DFT results

| Compound | Symmetry | Method | Atomic volume [Å³/atom] |
|---|---|---|---|
| Li2PbNAs | P4/mmm | MACE-MPA-0 (machine-learned potential) | 16.3 |